Relaxed structures from a DFT study of Fe on Al's site at the Al core of the 30° Shockley partial in AlAs (F-43m)

They can include metastable forms and reference structures, such as a clean host or a free molecule. Learned potentials proposed many of the starting structures, and made any amorphous part.

The defect in the dipole's cell (Al287As288Fe, net moment 3 μB), relaxed in r2SCAN:
576
Lattice="21.4726 -19.6914 0.9582 20.3661 19.6914 -0.876 0 0 16.0645" pbc="T T T"
As 12.513 9.42 -0.375
Al 14.85 10.232 -0.256
Al 28.77 10.234 -0.317
As 17.218 6.144 -0.203
As 24.188 6.132 -0.169
Al 26.501 6.946 -0.225
Al 19.543 6.954 -0.169
As 19.514 9.412 -0.188
As 26.466 9.403 -0.235
Al 21.835 10.224 -0.183
As 14.875 12.694 -0.236
As 21.834 12.683 -0.152
Al 17.208 13.512 -0.162
Al 24.148 13.498 -0.182
As 21.948 2.856 -0.084
Al 17.288 3.689 -0.134
Al 24.26 3.675 -0.106
As 17.274 15.972 -0.08
As 24.17 15.958 -0.108
Al 19.607 16.807 -0.053
Al 15.239 0.418 0.041
Al 22.072 0.4 0.041
As 12.994 -0.46 0.126
Al 26.923 -2.861 0.244
Al 13.016 -2.924 0.279
As 29.343 -6.952 0.39
As 31.697 -3.587 0.394
Al 10.744 -6.309 0.461
Al 31.67 -6.073 0.482
As 10.779 -3.897 0.467
As 8.402 -7.015 0.588
Al 6.102 -2.902 0.705
Al 34.07 -2.814 0.792
As 6.15 -0.428 0.845
Al 3.91 0.444 0.95
As 34.252 -0.384 1.126
As 41.285 -0.422 1.051
Al 38.986 0.412 1.107
As 4.237 2.887 1.199
Al 6.597 3.687 1.268
As 6.654 6.147 1.372
Al 34.561 3.772 1.468
As 34.602 6.218 1.501
Al 9 6.935 1.555
Al 11.346 10.265 1.611
As 11.441 2.82 1.665
As 32.299 2.971 1.692
As 13.708 6.14 1.711
Al 29.958 7.007 1.654
As 29.939 9.454 1.673
As 9.597 -0.614 1.753
Al 13.765 3.682 1.786
Al 27.721 3.686 1.843
As 20.708 6.134 1.847
As 27.664 6.146 1.777
Al 23.026 6.948 1.838
Al 16.04 6.957 1.792
As 16.022 9.417 1.766
As 22.993 9.405 1.822
Al 18.351 10.231 1.818
Al 25.308 10.218 1.781
As 18.364 12.691 1.848
As 25.299 12.675 1.81
As 18.459 2.863 1.897
As 25.419 2.859 1.908
Al 20.778 3.678 1.911
Al 20.687 13.51 1.866
As 20.74 15.97 1.948
Al 23.059 16.803 1.928
As 23.257 -0.421 2.05
Al 25.563 0.403 2.024
As 16.306 -0.414 2.104
As 30.13 -0.423 2.133
Al 11.787 0.405 2.053
Al 18.61 0.41 2.06
Fe 32.255 0.597 2.136
As 18.77 -16.816 2.19
Al 21.081 -15.985 2.157
As 21.147 -13.525 2.239
As 21.082 -3.689 2.185
Al 16.439 -2.871 2.211
Al 23.4 -2.875 2.192
Al 16.54 -12.678 2.297
Al 23.468 -12.707 2.25
As 16.538 -10.224 2.327
As 23.492 -10.246 2.281
Al 18.85 -9.415 2.282
Al 25.819 -9.432 2.327
As 18.825 -6.959 2.267
As 25.812 -6.971 2.302
Al 14.181 -6.165 2.348
Al 21.142 -6.146 2.252
As 14.14 -3.705 2.307
As 28.107 -3.693 2.289
Al 28.14 -6.151 2.374
Al 9.565 -3.016 2.393
Al 30.439 -2.845 2.357
As 30.496 -10.279 2.471
Al 11.895 -9.451 2.459
As 11.88 -7.002 2.492
As 32.837 -6.949 2.518
Al 7.241 -6.208 2.609
Al 35.181 -6.158 2.719
As 7.254 -3.756 2.663
Al 7.501 0.415 2.732
As 35.236 -3.698 2.794
Al 37.587 -2.882 2.891
As 2.843 -0.423 2.967
Al 0.55 0.42 3.022
As 37.807 -0.426 3.086
Al 35.509 0.404 3.11
As 7.82 2.825 3.262
As 35.695 2.87 3.422
Al 33.431 6.996 3.526
Al 10.19 3.593 3.606
As 10.183 6.076 3.592
As 12.513 9.417 3.643
Al 31.136 3.825 3.652
As 31.1 6.258 3.66
Al 12.512 6.942 3.697
Al 28.78 10.243 3.697
As 14.945 2.858 3.835
As 28.871 2.873 3.849
As 17.213 6.135 3.815
As 24.192 6.136 3.845
Al 19.54 6.95 3.849
Al 26.502 6.96 3.788
As 19.516 9.409 3.828
As 26.471 9.416 3.781
Al 14.847 10.238 3.762
Al 21.838 10.226 3.834
As 14.867 12.704 3.783
Al 24.164 13.508 3.834
As 21.947 2.858 3.93
Al 17.278 3.677 3.887
Al 24.254 3.678 3.907
As 21.847 12.688 3.863
Al 17.201 13.515 3.857
As 17.255 15.975 3.942
As 24.219 15.974 3.906
Al 22.094 0.403 4.047
Al 19.587 16.805 3.966
As 19.795 -0.419 4.061
As 26.636 -0.433 4.086
Al 15.085 0.41 4.079
Al 28.909 0.402 4.057
As 22.225 -16.811 4.161
Al 17.621 -15.985 4.214
Al 24.554 -15.983 4.174
As 17.608 -3.695 4.215
As 24.571 -3.702 4.224
Al 19.915 -2.874 4.185
As 12.748 -0.428 4.19
As 17.676 -13.521 4.29
As 24.627 -13.524 4.262
Al 19.988 -12.702 4.256
Al 26.96 -12.71 4.329
As 20.003 -10.241 4.287
As 26.994 -10.246 4.348
Al 15.375 -9.428 4.346
Al 22.323 -9.427 4.286
As 15.354 -6.974 4.339
As 22.305 -6.968 4.269
Al 17.662 -6.152 4.277
Al 24.629 -6.158 4.296
Al 12.958 -2.883 4.3
Al 26.894 -2.879 4.261
As 13.069 -10.253 4.436
As 29.34 -6.956 4.407
As 31.699 -3.621 4.41
Al 29.329 -9.43 4.456
Al 10.689 -6.149 4.485
Al 31.672 -6.102 4.501
As 10.645 -3.658 4.497
As 8.395 -6.994 4.605
Al 6.175 -2.9 4.717
Al 34.061 -2.842 4.787
As 6.438 -0.433 4.812
Al 32.13 0.658 4.788
Al 4.096 0.412 4.936
As 34.313 -0.398 5.111
As 41.203 -0.422 5.079
Al 38.904 0.418 5.136
As 4.269 2.87 5.207
Al 6.616 3.676 5.268
Al 34.558 3.74 5.44
As 6.664 6.14 5.376
As 34.584 6.191 5.515
As 32.26 2.968 5.619
Al 9.005 6.935 5.565
Al 11.348 10.264 5.629
As 11.399 2.79 5.706
As 13.696 6.122 5.732
Al 29.949 7.014 5.687
As 29.936 9.458 5.695
Al 13.743 3.656 5.813
Al 27.701 3.698 5.837
As 27.654 6.155 5.794
Al 16.032 6.947 5.808
As 16.019 9.41 5.778
As 22.993 9.402 5.839
Al 18.349 10.227 5.832
Al 25.307 10.213 5.8
As 25.294 12.668 5.832
As 18.465 2.862 5.912
As 25.404 2.86 5.925
Al 20.782 3.676 5.929
As 20.71 6.133 5.863
Al 23.028 6.945 5.854
As 18.366 12.688 5.859
Al 20.689 13.509 5.877
Al 23.064 16.808 5.928
As 30.235 -0.375 6.007
Al 18.625 0.408 6.045
As 20.745 15.97 5.951
As 16.327 -0.421 6.058
As 23.214 -0.428 6.089
Al 25.504 0.403 6.076
As 18.751 -16.814 6.212
Al 21.067 -15.984 6.178
As 21.073 -3.696 6.209
Al 16.439 -2.877 6.211
Al 23.389 -2.881 6.214
As 21.14 -13.524 6.257
Al 16.526 -12.693 6.312
Al 23.462 -12.7 6.269
As 16.529 -10.236 6.348
As 23.491 -10.24 6.298
Al 18.842 -9.423 6.301
Al 25.82 -9.427 6.346
As 18.818 -6.966 6.29
As 25.816 -6.965 6.318
Al 14.185 -6.172 6.347
Al 21.135 -6.153 6.272
As 14.141 -3.714 6.284
As 28.113 -3.676 6.3
Al 30.441 -2.813 6.337
Al 11.66 0.391 6.273
Al 11.894 -9.457 6.443
As 11.882 -7.009 6.439
Al 28.147 -6.141 6.391
As 30.498 -10.28 6.485
As 32.838 -6.951 6.54
Al 7.236 -6.22 6.638
Al 9.538 -3.013 6.631
Al 35.174 -6.14 6.739
As 7.233 -3.773 6.718
As 35.213 -3.67 6.824
Al 37.568 -2.87 6.912
As 2.867 -0.415 6.909
Al 0.567 0.42 6.984
Al 7.37 0.44 6.955
As 37.703 -0.406 7.122
Al 35.387 0.455 7.217
As 9.543 -0.606 7.254
As 7.783 2.86 7.3
As 35.646 2.901 7.448
Al 33.425 6.997 7.543
Al 10.168 3.611 7.636
As 10.175 6.089 7.611
Al 31.115 3.737 7.656
As 31.114 6.193 7.661
Al 12.51 6.945 7.714
As 12.514 9.419 7.66
Al 28.77 10.232 7.719
As 14.969 2.86 7.849
As 28.844 2.885 7.847
As 17.219 6.143 7.83
Al 26.498 6.948 7.813
As 19.515 9.41 7.844
As 26.465 9.404 7.801
Al 14.849 10.238 7.773
As 14.872 12.705 7.789
Al 17.29 3.688 7.901
Al 24.256 3.675 7.933
As 24.186 6.132 7.866
Al 19.545 6.953 7.864
Al 21.836 10.223 7.851
As 21.835 12.682 7.88
Al 17.207 13.517 7.866
Al 24.149 13.497 7.852
As 17.269 15.978 7.944
As 24.171 15.957 7.924
Al 29.014 0.44 7.968
As 21.945 2.855 7.953
Al 19.603 16.809 7.973
As 19.755 -0.417 8.091
As 26.719 -0.416 8.063
Al 15.242 0.417 8.075
Al 22.062 0.399 8.084
As 22.232 -16.812 8.167
Al 17.597 -15.988 8.233
Al 24.562 -15.985 8.177
As 17.589 -3.691 8.234
As 24.58 -3.694 8.238
Al 19.9 -2.873 8.204
As 12.996 -0.46 8.159
As 17.666 -13.525 8.308
As 24.63 -13.525 8.269
Al 19.981 -12.705 8.273
Al 26.966 -12.719 8.338
As 20.002 -10.244 8.304
Al 22.322 -9.427 8.304
As 22.309 -6.968 8.285
Al 24.633 -6.153 8.312
Al 17.649 -6.15 8.296
Al 13.017 -2.924 8.312
Al 26.903 -2.867 8.274
As 26.996 -10.252 8.362
Al 15.362 -9.427 8.363
As 15.337 -6.969 8.359
As 29.339 -6.956 8.423
As 31.685 -3.601 8.416
As 13.048 -10.237 8.451
Al 29.33 -9.431 8.47
Al 10.745 -6.31 8.494
Al 31.667 -6.086 8.513
As 10.78 -3.898 8.5
As 8.402 -7.016 8.623
Al 6.103 -2.902 8.738
Al 34.041 -2.813 8.84
As 6.151 -0.428 8.876
Al 3.912 0.444 8.978
As 41.254 -0.417 9.069
Al 38.945 0.414 9.116
As 34.191 -0.366 9.211
As 4.239 2.887 9.231
Al 6.598 3.687 9.301
As 6.655 6.148 9.404
Al 34.538 3.75 9.495
As 34.583 6.199 9.535
Al 9.001 6.936 9.588
Al 11.347 10.268 9.645
As 11.442 2.82 9.697
As 32.232 3.017 9.666
As 13.708 6.141 9.744
Al 29.961 6.995 9.688
As 29.941 9.444 9.705
As 9.598 -0.615 9.786
Al 13.766 3.682 9.819
As 27.666 6.141 9.812
Al 16.04 6.958 9.823
As 16.022 9.419 9.793
Al 18.35 10.233 9.848
Al 25.309 10.217 9.818
As 25.299 12.674 9.844
As 18.461 2.862 9.933
As 25.424 2.856 9.945
Al 27.727 3.681 9.885
As 20.709 6.134 9.882
Al 23.028 6.947 9.875
As 22.994 9.405 9.857
As 18.363 12.694 9.876
Al 20.687 13.512 9.896
As 30.074 -0.432 9.996
Al 20.781 3.677 9.95
As 20.738 15.973 9.974
Al 23.058 16.805 9.957
As 16.308 -0.414 10.14
As 23.259 -0.422 10.091
Al 11.787 0.405 10.086
Al 18.613 0.41 10.1
Al 25.566 0.4 10.071
As 18.751 -16.817 10.217
Al 21.069 -15.987 10.186
As 21.08 -3.692 10.219
Al 16.439 -2.872 10.245
Al 23.398 -2.877 10.228
As 21.141 -13.527 10.27
Al 16.525 -12.69 10.331
Al 23.464 -12.708 10.282
As 23.49 -10.247 10.313
Al 18.844 -9.422 10.314
As 18.822 -6.964 10.3
As 25.81 -6.972 10.334
Al 21.138 -6.149 10.285
As 14.14 -3.707 10.339
As 28.096 -3.693 10.318
Al 32.212 0.667 10.344
As 16.53 -10.235 10.359
Al 25.817 -9.433 10.359
Al 14.181 -6.167 10.38
Al 28.138 -6.15 10.407
Al 9.565 -3.017 10.425
Al 30.42 -2.836 10.357
As 30.496 -10.277 10.504
Al 11.895 -9.456 10.492
As 11.881 -7.006 10.525
As 32.839 -6.945 10.551
Al 7.241 -6.209 10.643
Al 35.183 -6.154 10.75
As 7.255 -3.757 10.696
As 35.238 -3.693 10.825
Al 7.5 0.415 10.764
Al 37.592 -2.882 10.922
As 2.838 -0.422 10.99
Al 0.544 0.421 11.037
As 37.817 -0.427 11.115
Al 35.517 0.38 11.199
As 7.821 2.825 11.294
As 35.665 2.859 11.458
Al 10.189 3.593 11.638
As 10.183 6.077 11.625
Al 33.435 6.994 11.568
Al 31.153 3.818 11.722
As 31.107 6.252 11.697
Al 12.512 6.943 11.729
As 12.513 9.419 11.676
Al 28.784 10.236 11.731
As 17.212 6.136 11.846
Al 26.51 6.953 11.827
As 26.474 9.411 11.815
Al 14.848 10.235 11.791
As 14.869 12.699 11.81
As 14.945 2.858 11.868
As 28.896 2.857 11.881
Al 17.278 3.678 11.92
Al 24.268 3.674 11.949
As 24.198 6.133 11.881
Al 19.539 6.952 11.881
As 19.514 9.412 11.859
Al 21.837 10.228 11.866
As 21.845 12.69 11.894
Al 17.202 13.513 11.887
Al 24.162 13.51 11.866
As 24.216 15.976 11.937
As 21.957 2.858 11.967
As 17.259 15.973 11.972
Al 19.59 16.805 11.995
As 19.807 -0.417 12.1
As 26.703 -0.423 12.113
Al 15.084 0.41 12.113
Al 22.111 0.403 12.093
Al 29.008 0.382 12.054
As 22.221 -16.81 12.187
Al 17.6 -15.992 12.244
Al 24.551 -15.982 12.202
As 17.61 -3.694 12.248
Al 19.918 -2.872 12.219
As 12.747 -0.428 12.223
As 17.669 -13.527 12.322
As 24.627 -13.522 12.293
Al 19.983 -12.705 12.287
As 20.001 -10.243 12.319
Al 22.322 -9.426 12.318
As 22.307 -6.966 12.301
Al 17.664 -6.151 12.31
Al 24.632 -6.154 12.329
As 24.578 -3.696 12.257
Al 12.957 -2.883 12.332
Al 26.902 -2.871 12.297
Al 26.96 -12.707 12.36
As 26.996 -10.242 12.38
Al 15.376 -9.428 12.38
As 15.355 -6.974 12.372
As 29.346 -6.947 12.437
As 31.707 -3.586 12.428
As 13.071 -10.254 12.469
Al 29.332 -9.423 12.487
Al 10.69 -6.151 12.517
Al 31.676 -6.076 12.527
As 10.645 -3.659 12.53
As 8.396 -6.999 12.637
Al 6.173 -2.899 12.748
Al 34.091 -2.848 12.843
As 6.433 -0.432 12.842
Al 32.3 0.668 12.942
Al 4.09 0.414 12.964
As 41.224 -0.423 13.103
As 34.448 -0.442 13.25
Al 38.933 0.418 13.161
As 4.266 2.871 13.236
Al 6.614 3.677 13.299
As 6.664 6.141 13.408
Al 34.577 3.752 13.502
As 34.599 6.202 13.555
Al 9.005 6.937 13.596
As 11.397 2.79 13.738
As 32.291 2.999 13.704
Al 29.96 7.005 13.729
As 29.94 9.452 13.729
Al 11.346 10.271 13.66
Al 13.741 3.657 13.845
As 13.695 6.122 13.763
As 27.668 6.141 13.829
Al 16.031 6.948 13.84
As 16.018 9.409 13.81
Al 25.307 10.213 13.831
As 18.465 2.864 13.943
Al 27.739 3.679 13.883
As 20.71 6.135 13.894
Al 23.029 6.947 13.885
As 22.992 9.404 13.87
Al 18.348 10.227 13.864
As 18.365 12.688 13.892
As 25.293 12.669 13.863
Al 20.688 13.51 13.909
As 25.432 2.857 13.964
Al 20.783 3.678 13.96
As 20.744 15.971 13.984
Al 23.063 16.809 13.96
As 16.328 -0.42 14.089
As 23.263 -0.42 14.127
As 30.306 -0.355 14.058
Al 18.625 0.41 14.077
Al 25.572 0.401 14.117
As 18.749 -16.811 14.237
Al 21.066 -15.982 14.205
As 21.083 -3.689 14.242
Al 16.44 -2.875 14.243
Al 23.401 -2.875 14.248
As 21.142 -13.521 14.287
Al 16.536 -12.685 14.348
Al 23.463 -12.698 14.299
As 23.494 -10.237 14.329
Al 18.848 -9.418 14.334
As 18.824 -6.96 14.322
As 25.823 -6.959 14.35
Al 21.141 -6.147 14.305
As 14.142 -3.713 14.316
As 28.131 -3.666 14.331
Al 11.657 0.391 14.304
As 16.535 -10.229 14.381
Al 25.823 -9.422 14.377
Al 14.186 -6.17 14.379
Al 28.154 -6.131 14.422
Al 30.462 -2.793 14.375
As 30.497 -10.277 14.517
Al 11.895 -9.456 14.476
As 11.883 -7.008 14.471
As 32.835 -6.941 14.57
Al 7.236 -6.22 14.668
As 7.231 -3.772 14.749
Al 9.536 -3.013 14.662
Al 35.182 -6.161 14.774
As 35.235 -3.705 14.861
Al 37.583 -2.876 14.949
As 2.872 -0.415 14.942
Al 0.573 0.421 15.018
Al 7.366 0.44 14.986
As 37.806 -0.42 15.167
As 9.54 -0.606 15.285
Al 35.515 0.433 15.286
As 7.78 2.86 15.331
As 35.679 2.896 15.494
As 10.174 6.089 15.643
Al 33.433 7.009 15.581
Al 10.166 3.611 15.668
As 31.127 6.199 15.709
Al 12.508 6.945 15.745
Al 31.175 3.74 15.763
As 14.967 2.861 15.88
As 28.89 2.887 15.903
As 19.762 -0.414 16.118
As 26.798 -0.405 16.122
Al 29.125 0.447 16.067
As 22.232 -16.81 16.196
Al 24.562 -15.984 16.207
Al 19.903 -2.87 16.234
Al 17.615 -15.982 16.27
As 17.679 -13.519 16.341
As 24.631 -13.524 16.3
Al 19.991 -12.699 16.305
As 20.009 -10.238 16.336
Al 22.328 -9.421 16.335
As 22.316 -6.961 16.317
Al 17.653 -6.146 16.327
Al 24.64 -6.145 16.343
As 17.592 -3.687 16.265
As 24.595 -3.685 16.271
Al 26.966 -12.717 16.37
As 26.998 -10.25 16.394
Al 15.367 -9.421 16.396
As 15.34 -6.963 16.391
As 13.052 -10.227 16.484
Al 29.331 -9.428 16.502
